Simulation summary

When substitutional tin neighboring substitutional gallium in c-silicon (charge 0, spin 1/2, about C3v symmetry, nucleus: Si with 4 Si at 2.35 to 2.36 Å, 5.94 Å from the atom with the most spin, mean of 3 alike) is calculated with PBEsol on HSE06 geometries (remark: probably depends on the cell's size; the isotropic part lacks core polarization), the isotropic ²⁹Si hyperfine coupling a is -2.83 MHz and the axial ²⁹Si hyperfine coupling b (A∥ = a + 2b) is -1.53 MHz.